Calculated properties

1. amorphous SiO$_{2}$ with 4.1 OH/nm², band of the N-C stretch of CH2 bonded to C and N (mixed with the N-C stretch of CH3 bonded to N; one mode per cell) at the reacting site before the step O-H* + (O)2Hf(NEtMe)2* → (O)3Hf(NEtMe)* + HNEtMe (earlier: Hf(NEtMe)4 binds at O-H and loses NEtMe as HNEtMe, then the grafted group loses NEtMe as HNEtMe to another O-H), lateral cell size 1.5 nm²: DFT (PBEsol) (remark: such values missed their lab check in r2SCAN+rVV10; one small patch, and a learned potential made the glass) ω$_{harm}$ 1155 1/cm